First-principles data

compound & space group & theory & result \\
\hline
Cr1 Te4 Ti1 V1 & Cm, #8 & HSE & calculated direct gap E$_{g}$^dir 0.38 eV \\
La5 Pt1 Ru2 & I4/mcm, #140 & r²SCAN & reflectance at a wavelength of 450 nm 55 %; reflectance at a wavelength of 550 nm 59 %; reflectance at a wavelength of 633 nm 61 %; reflectance at a wavelength of 650 nm 61 % \\
Al1 Y4 Zn1 & P4/mmm, #123 & r²SCAN & Y 4d projected DOS at the Fermi level (states/eV per Y atom) 0.66; Zn 3d projected DOS at the Fermi level (states/eV per Zn atom) 0.008; Al 3p projected DOS at the Fermi level (states/eV per Al atom) 0.22 \\
Cu1 Ga4 Pt3 Sr2 & P$\bar{4}$m2, #115 & r²SCAN & magnitude of the Cu quadrupole coupling constant 20.7 MHz; position of the highest-frequency peak in the copper NQR spectrum 10.4 MHz \\